{"compound": "FePb₄", "space_group": "P4/mcc", "method": "WC", "net magnetization [μ_B/atom]": 0.44}
{"compound": "RuCo₄NiTi₂", "space_group": "R3̄m", "method": "PET-OMat-S (machine-learned potential)", "remark": "without LO-TO splitting", "maximum zone-center phonon frequency (no LO-TO splitting) [cm^-1]": 238}
{"compound": "CoNi2Cu2", "space_group": "P-3m1", "method": "v2-sregTM", "density of electronic states g(E) within roughly 0.2 eV on either side of the Fermi level [states/eV per atom]": 0.867, "spin polarisation of the electronic states near the Fermi level [%]": -62.04, "maximum local spin moment [μ_B]": 1.762}
{"compound": "WMoSSe₃", "space_group": "P2₁/m", "system": "at a pressure of 1 GPa", "method": "HSE06@PBE", "calculated minimum vertical band gap [eV]": 1.663}
{"compound": "HfTi₃C₃Si", "space_group": "R3m", "system": "uniaxial [0001] strain of -0.5%", "method": "SOGGA", "calculated Eg [eV]": 0.00}
{"compound": "D019 MoCo3", "space_group": "P63/mmc", "method": "TPSS", "net magnetization [μ_B/atom]": 0.27}
{"compound": "TiSiP", "space_group": "P4/nmm", "method": "DFT (r2SCAN)", "formation enthalpy [eV/atom]": -0.70}
{"compound": "ZnAg₂Mn₂O₆", "space_group": "R3̄", "method": "DFT (r2SCAN)", "directional harmonic mean hole mass ⟨1/mh*⟩⁻¹ [mₑ]": 1.692, "maximum local spin moment [μ_B]": 2.906}